{"formula": "amorphous In-Ga-Zn-O (In:Ga:Zn = 1:4:1)", "case": "O atom (neighbours Ga at 1.94 Å (which has 5 O), Ga at 2.00 Å (4 O), Zn at 2.02 Å (5 O), Zn at 2.06 Å (5 O); 2.85 Å from the defect) at an O vacancy (charge +1; the missing O was bonded to 3 Ga; nearest metals Ga at 1.8 Å, Ga at 2.0 Å, Ga at 2.2 Å, Ga at 3.1 Å and Zn at 3.1 Å)", "xc": "HSE06 on r2SCAN geometries", "remark": "not checked against measurements; a learned potential made the glass; it may ionize in a larger cell; this form is never the stable one in HSE06", "¹⁷O a_iso [MHz]": -117, "oxygen-17 principal hyperfine parameter A of smallest magnitude [MHz]": -108, "oxygen-17 principal hyperfine parameter A of intermediate magnitude [MHz]": -109, "largest-magnitude principal value of the ¹⁷O hyperfine tensor [MHz]": -133}